Computed values

| Compound | System | Method | Remark | min. d(N–Ga), adsorbate N to surface Ga [angstrom] | Largest change in silicon-nitrogen bond length on adsorption [angstrom] | Largest change in carbon-nitrogen bond length on adsorption [angstrom] | Largest change in silicon-carbon bond length on adsorption [angstrom] |
|---|---|---|---|---|---|---|---|
| SiMe3(NMe2) adsorbed on GaN(0001), with three F for every four top Ga atoms | coverage 0.95 per nm², intact | r2SCAN+rVV10 | the slab has an unscreened polarization field; a bond of the surface opens | 2.10 | 0.165 | 0.059 | -0.022 |